r2SCAN+rVV10 run on a single Au adatom on bare ZrN(100) (remark: the program warned about an electronic state) finished: nearest Zr neighbor distance in the transition-state geometry of the most favorable hop = 2.67 Å, height above the topmost atom of the clean surface at the saddle point of the lowest-barrier hop = 2.62 Å, net Bader charge at the saddle point of the lowest-energy hopping path = -0.71 e, magnitude of the Hirshfeld atomic spin population N↑ − N↓ of the adatom at the easiest hop's saddle point = 0.00 μB